compound	symmetry	method	remark	result
CuTi$_{2}$W	Fm-3m	PET-OMat-S (machine-learned potential)	-	arithmetic mean of the Voigt and Reuss shear moduli 53.65 GPa; E$_{VRH}$ 143.5 GPa; C$_{11}$ 205.0 GPa; C$_{12}$ 118.3 GPa; C$_{44}$ 61.89 GPa; Poisson's ratio (Voigt–Reuss–Hill average) 0.338
AlAsIn$_{2}$P$_{2}$	P3m1	PET-MAD-S 1.6 (machine-learned potential)	-	arithmetic mean of the Voigt and Reuss shear moduli 32.47 GPa; E$_{VRH}$ 83.64 GPa; C$_{11}$ 116.2 GPa; C$_{12}$ 44.49 GPa; C$_{13}$ 36.20 GPa; C$_{33}$ 125.6 GPa
Hf2SiGe	Pmn21	PET-MAD-S 1.6 (machine-learned potential)	-	arithmetic mean of the Voigt and Reuss shear moduli 74.37 GPa; E$_{VRH}$ 188.7 GPa; highest zone-center phonon frequency of the computed cell 342.8 1/cm; formation energy referenced to the Pnma phases of HfGe and HfSi 12.71 meV/atom; Poisson's ratio (Voigt–Reuss–Hill average) 0.269; v$_{L}$ (polycrystal) 4.650 km s⁻¹
GaLuNi$_{4}$	F-43m	PET-OMat-S (machine-learned potential)	-	arithmetic mean of the Voigt and Reuss shear moduli 50.99 GPa; E$_{VRH}$ 136.8 GPa; C$_{11}$ 196.6 GPa; C$_{12}$ 118.1 GPa; C$_{44}$ 60.77 GPa; Poisson's ratio (Voigt–Reuss–Hill average) 0.342
MgCd2WN4	I-42m	GGA-PBEsol	-	arithmetic mean of the Voigt and Reuss shear moduli 44.96 GPa; E$_{VRH}$ 120.8 GPa; C$_{11}$ 169.2 GPa; C$_{12}$ 104.1 GPa; C$_{13}$ 108.8 GPa
Li$_{3}$O$_{4}$Sb	P-43n	r²SCAN	-	arithmetic mean of the Voigt and Reuss shear moduli 23.19 GPa; E$_{VRH}$ 61.95 GPa; C$_{11}$ 132.9 GPa; C$_{12}$ 27.82 GPa; C$_{44}$ 12.44 GPa; highest zone-center phonon frequency of the computed cell 746.1 1/cm
Al$_{6}$As$_{4}$PSb	Pmm2	r²SCAN	-	arithmetic mean of the Voigt and Reuss shear moduli 43.36 GPa; E$_{VRH}$ 108.9 GPa; Poisson's ratio (Voigt–Reuss–Hill average) 0.256; Vickers hardness (empirical model) 6.547 GPa; v$_{L}$ (polycrystal) 6.041 km s⁻¹
Zr4TiZn	P4/mmm	PET-OMat-S (machine-learned potential)	-	arithmetic mean of the Voigt and Reuss shear moduli 30.99 GPa; E$_{VRH}$ 83.30 GPa; C$_{11}$ 124.2 GPa; C$_{12}$ 59.79 GPa; C$_{13}$ 80.32 GPa; C$_{33}$ 111.7 GPa
HfMg$_{3}$Y$_{2}$	P4/mmm	PET-OMAD-S (machine-learned potential)	-	arithmetic mean of the Voigt and Reuss shear moduli 24.65 GPa; E$_{VRH}$ 63.24 GPa; C$_{11}$ 58.77 GPa; C$_{12}$ 41.94 GPa; C$_{13}$ 43.95 GPa; C$_{33}$ 60.30 GPa
ordered Hf$_{0.25}$Ti$_{0.75}$GaSb	I4mm	PET-OMat-S (machine-learned potential)	-	arithmetic mean of the Voigt and Reuss shear moduli 38.08 GPa; E$_{VRH}$ 98.74 GPa; highest zone-center phonon frequency of the computed cell 241.4 1/cm; formation energy referenced to the P4/nmm phases of TiGaSb and HfGaSb 9.742 meV/atom; Poisson's ratio (Voigt–Reuss–Hill average) 0.296; v$_{L}$ (polycrystal) 4.183 km s⁻¹
F$_{6}$OsRb	R-3m	SevenNet-l3i5 (machine-learned potential)	-	arithmetic mean of the Voigt and Reuss shear moduli 7.69 GPa; E$_{VRH}$ 20.45 GPa; C$_{11}$ 34.09 GPa; C$_{12}$ 17.54 GPa; C$_{13}$ 10.93 GPa; C$_{33}$ 33.22 GPa
AgCdCuS$_{4}$Si	I-4	Hartree-Fock	doubtful: it relaxed to a cell whose proportions differ from the given one's by over 8%	arithmetic mean of the Voigt and Reuss shear moduli 20.98 GPa; E$_{VRH}$ 54.87 GPa; C$_{11}$ 72.97 GPa; C$_{12}$ 44.04 GPa; C$_{13}$ 34.92 GPa